Calculated properties

When a thin film exposing the (110) face of WO2 (approx. thickness 10 Å, Se instead of the outermost O) is calculated with DFT-PBEsol, the density of states within about 0.2 eV of the Fermi energy is 0.405 states/eV per atom.